| Formula | Space group | System | Method | Remark | Magnetic moment [μB/atom] |
|---|---|---|---|---|---|
| IrCo2 | P-3m1 | at 10 GPa | DFT (PBE) | not the ground state | 1.07 |